DFT results

Calculations on a Ga$_{2}$Se$_{3}$ monolayer in the α-In$_{2}$Se$_{3}$ structural family (at +2% biaxial strain, in a form with both metals fourfold, on the polar form's lattice) with DFT (LDA) (remark: not checked against measurements) yield an energy relative to the polar form of 64.95 meV per 5-atom cell.
With r2SCAN+rVV10, we obtain for an α-In$_{2}$Se$_{3}$-type Ga$_{2}$SeTe$_{2}$ monolayer ordered Se-Ga-Te-Ga-Te upward (the polar form is the one with its fourfold metal below, in a form that is polar, but stacked as AbBaC, on the polar form's lattice) (remark: not checked against measurements; rough, as the gap is nearly or fully closed; the gap closes away from the polar form, so it's sensitive to the k-mesh; the polar form is unstable) an energy relative to the polar form of 1.55 meV per 5-atom cell.
With DFT (LDA), we obtain for an α-In$_{2}$Se$_{3}$-structured AlGaSeTe$_{2}$ monolayer ordered Te-Al-Se-Ga-Te from its bottom face (the polar form is the one with its fourfold metal below, in the reversed form with its fourfold metal above, on the polar form's lattice) (remark: not checked against measurements; the gap closes away from the polar form, so it's sensitive to the k-mesh; the polar form is unstable) an energy relative to the polar form of -383.80 meV per 5-atom cell.
With DFT-r2SCAN, we obtain for a Ga$_{2}$O$_{3}$ monolayer in the α-In$_{2}$Se$_{3}$ structural family (in a form with sixfold metals and the middle anion off-centre, on its own relaxed lattice) (remark: not checked against measurements) an energy relative to the polar form of 76.57 meV per 5-atom cell.